DFT results

| crystal | space group | case | theory | remark | result |
|---|---|---|---|---|---|
| Al4Co3Cu | P2/m, #10 | +2.4% uniaxial strain along [001] | DFT-LDA | - | electronic density of states near the Fermi level (within about 0.2 eV) 0.532 states/eV per atom |
| Ni2PtRu3 | P3m1, #156 | - | DFT (PBEsol) | - | electronic density of states near the Fermi level (within about 0.2 eV) 1.307 states/eV per atom; spin polarisation in the vicinity of the Fermi level -39.97 %; maximum local spin moment 0.599 Bohr magnetons; orbital magnetic moment of the most magnetic element 0.047 Bohr magnetons |
| RuTi2 | P-3m1, #164 | - | r2SCAN meta-GGA | - | electronic density of states near the Fermi level (within about 0.2 eV) 0.620 states/eV per atom; spin polarisation in the vicinity of the Fermi level 6.79 %; maximum local spin moment 1.277 Bohr magnetons |
| Cr5Ta | Cmmm, #65 | on the lattice of VCr5 | HISS | - | electronic density of states near the Fermi level (within about 0.2 eV) 0.381 states/eV per atom |
| BaGeRhSr | R3m, #160 | - | SG4 | - | electronic density of states near the Fermi level (within about 0.2 eV) 1.069 states/eV per atom |
| RhCu4Al5 | C2/m | +1.5% biaxial strain in the (010) plane | r2SCAN+rVV10 | - | electronic density of states near the Fermi level (within about 0.2 eV) 0.267 states/eV per atom; E_strain 5.216 meV atom⁻¹; average in-plane normal stress (+ tensile, − compressive) 3.982 GPa |
| BaPbNCl | Pmm2 | - | r2SCAN+rVV10 | - | electronic density of states near the Fermi level (within about 0.2 eV) 0.246 states/eV per atom; ⟨vF⟩ 3.874 10⁵ m/s |
| Fe6NO | R-3, #148 | - | DFT (PBEsol) | - | electronic density of states near the Fermi level (within about 0.2 eV) 0.968 states/eV per atom; spin polarisation in the vicinity of the Fermi level -33.13 %; G_VRH 88.18 GPa; polycrystalline Young's modulus (Hill) 227.4 GPa; C11 300.4 GPa; C12 131.0 GPa |
| Cu2MgY | P6_3/mmc, #194 | at 10 GPa | DFT (PBEsol) | - | electronic density of states near the Fermi level (within about 0.2 eV) 0.713 states/eV per atom |
| HfRh5Y4 | P4/mmm, #123 | +1.5% uniaxial strain along [001] | DFT (PBEsol) | - | electronic density of states near the Fermi level (within about 0.2 eV) 0.481 states/eV per atom |
| BY3 | R-3m, #166 | on the lattice of Y3C | r2SCAN meta-GGA | - | electronic density of states near the Fermi level (within about 0.2 eV) 1.637 states/eV per atom; ⟨vF⟩ 1.921 10⁵ m/s |
| Hf2Mn2N | Cmmm, #65 | on the lattice of Hf2Ti2N | PBEsol+SOC | - | electronic density of states near the Fermi level (within about 0.2 eV) 0.892 states/eV per atom; maximum local spin moment 3.004 Bohr magnetons; maximum absolute m_orb over all atomic sites 0.022 Bohr magnetons |
| Co2FeRh | I-4m2, #119 | - | BLYP | - | electronic density of states near the Fermi level (within about 0.2 eV) 1.581 states/eV per atom; ⟨vF⟩ 2.291 10⁵ m/s; spin polarisation in the vicinity of the Fermi level 0.37 %; maximum local spin moment 2.436 Bohr magnetons |
| TaTe2 | R3m, #160 | at 6 GPa | BEEF-vdW | - | electronic density of states near the Fermi level (within about 0.2 eV) 0.870 states/eV per atom; ⟨vF⟩ 2.696 10⁵ m/s; G_VRH 36.93 GPa; polycrystalline Young's modulus (Hill) 93.79 GPa; C11 136.3 GPa; C12 50.90 GPa |
| TaW2S4Se2 | P3m1 | +2.25% biaxial strain in the (0001) plane, other dimensions held | rev-vdW-DF2 | - | electronic density of states near the Fermi level (within about 0.2 eV) 0.292 states/eV per atom; E_strain 14.42 meV atom⁻¹; average in-plane normal stress (+ tensile, − compressive) 5.189 GPa |
| CoHf2Ir2MoSi3 | Amm2, #38 | - | r2SCAN meta-GGA | - | electronic density of states near the Fermi level (within about 0.2 eV) 0.301 states/eV per atom; spin polarisation in the vicinity of the Fermi level -32.27 %; maximum local spin moment 1.076 Bohr magnetons |
| BiCu | Pmma, #51 | +2% biaxial strain in the (001) plane | DFT-LDA | doubtful | electronic density of states near the Fermi level (within about 0.2 eV) 0.361 states/eV per atom |
| BaBiN3 | Pm-3m | on the lattice of BaBiO3 | LAK | - | electronic density of states near the Fermi level (within about 0.2 eV) 1.145 states/eV per atom |
| La4PTe3 | Cmmm, #65 | - | DFT-LDA | - | electronic density of states near the Fermi level (within about 0.2 eV) 0.521 states/eV per atom |
| BrIrTe | Pmmn, #59 | - | DFT (PBEsol) | - | electronic density of states near the Fermi level (within about 0.2 eV) 0.175 states/eV per atom |
| BiKNb2O6 | I-42m, #121 | - | vdW-DF-C09 | - | electronic density of states near the Fermi level (within about 0.2 eV) 0.344 states/eV per atom |
| PdCu2Te6 | P-31m | +1.5% biaxial strain in the (0001) plane | DFT (PBEsol) | - | electronic density of states near the Fermi level (within about 0.2 eV) 0.516 states/eV per atom; E_strain 3.367 meV atom⁻¹; average in-plane normal stress (+ tensile, − compressive) 1.597 GPa |
| Ti4AuAsN2 | P-6m2 | - | r2SCAN meta-GGA | - | electronic density of states near the Fermi level (within about 0.2 eV) 0.424 states/eV per atom |
| Pd2RuSi5Ti | P3m1, #156 | - | WC | - | electronic density of states near the Fermi level (within about 0.2 eV) 0.401 states/eV per atom |
| CoIrRhV | Pmmm, #47 | - | DFT (PBEsol) | - | electronic density of states near the Fermi level (within about 0.2 eV) 0.620 states/eV per atom; ⟨vF⟩ 4.137 10⁵ m/s |
| IOTl | Pmmn, #59 | - | DFT-LDA | - | electronic density of states near the Fermi level (within about 0.2 eV) 0.120 states/eV per atom; G_VRH 15.26 GPa; polycrystalline Young's modulus (Hill) 40.72 GPa; ν_VRH 0.334 |
| bcc Sb | - | at 4 GPa | DFT (PBEsol) | - | electronic density of states near the Fermi level (within about 0.2 eV) 0.575 states/eV per atom; ⟨vF⟩ 15.20 10⁵ m/s |
| Pd7PbP2 | I4/mmm | +2.4% biaxial strain in the (001) plane | r2SCAN meta-GGA | doubtful | electronic density of states near the Fermi level (within about 0.2 eV) 0.486 states/eV per atom |
| NiSe6V2 | C2/m, #12 | - | HISS | - | electronic density of states near the Fermi level (within about 0.2 eV) 0.148 states/eV per atom |
| Zr2CoGe | P21/m | - | vdW-DF-C09 | - | electronic density of states near the Fermi level (within about 0.2 eV) 0.964 states/eV per atom |
| FePdPt2 | Imm2, #44 | - | HSE06 hybrid DFT | - | electronic density of states near the Fermi level (within about 0.2 eV) 0.392 states/eV per atom; spin polarisation in the vicinity of the Fermi level -36.13 %; maximum local spin moment 3.689 Bohr magnetons |
| AgGa2Pd | P4/mmm, #123 | - | DFT (PBEsol) | - | electronic density of states near the Fermi level (within about 0.2 eV) 0.295 states/eV per atom |